DFT results

Within optB86b-vdW, PtCu3 (space group Pm-3m) is found to have an electronic density of states near the Fermi level (within about 0.4 eV) of 0.499 states/eV per atom. Within TM, Hg substituting for Ga (site 4 of 6) in Ga3AlN3As (space group Pm) (1 in 12) is found to have an electronic density of states near the Fermi level (within about 0.4 eV) of 0.047 states/eV per atom. A Si-for-Al substitution (site 3 of 7) in Al3Cu (space group P-3m1) (8.33% Si substitution) was studied in hybrid DFT (HSE06) (remark: doubtful: differences from other cells or methods may come from unequal k-meshes, smearings or other settings), where its electronic density of states near the Fermi level (within about 0.4 eV) equals 0.284 states/eV per atom. C3Ta3W (space group R3m) was studied in AM05, where its electronic density of states near the Fermi level (within about 0.4 eV) equals 0.402 states/eV per atom.